Task: estimate the r2SCAN+rVV10 result for a (001)-oriented GaCd<sub>2</sub>AgSe<sub>4</sub> surface (I-42m) (outermost layer half a plane of Cd, subsurface 2 Se, from the bulk band edges).
Answer: ionization potential 5.47 eV

Task: estimate the r2SCAN result for a (010)-oriented scandium(III) selenide surface (C2/m) (outermost layer ScSe<sub>2</sub>, subsurface Sc<sub>2</sub>Se<sub>2</sub>, from the bulk band edges).
Answer: ionization potential 5.34 eV

Task: estimate the r2SCAN+U result for a (001)-oriented FeMg<sub>2</sub>TeO<sub>6</sub> surface (P1) (outermost layer Mg, subsurface 3 O and Te, from the bulk band edges).
Answer: ionization potential 4.37 eV

Q: What does r2SCAN+rVV10 give for a (010)-oriented CdN<sub>4</sub>H<sub>12</sub>B<sub>6</sub>O<sub>10</sub> surface (Fdd2) (outermost layer H, subsurface N, from the bulk band edges)?
A: The ionization potential is 6.36 eV.

Q: What does HSE06 give for a (110)-oriented Ga<sub>2</sub>Ag<sub>2</sub>Te<sub>3</sub>S surface (C2) (outermost layer Te, subsurface Ga, Te and Ga, from the bulk band edges)?
A: The ionization potential is 5.55 eV.

Task: estimate the HSE06 result for a (110)-oriented strontium hypophosphite surface (C2/c) (outermost layer H, subsurface half a plane of O and P, from the bulk band edges).
Answer: ionization potential 7.72 eV

Q: What does HSE06 give for a (0001)-oriented ScSiTe<sub>3</sub> surface (P-31m) (outermost layer 3 Te, subsurface Si, from the bulk band edges)?
A: The ionization potential is 5.84 eV.

Task: estimate the HSE06 result for a (001)-oriented Ga<sub>2</sub>Cu<sub>2</sub>Se<sub>3</sub>S surface (C2) (outermost layer Se, subsurface Ga, from the bulk band edges).
Answer: ionization potential 5.71 eV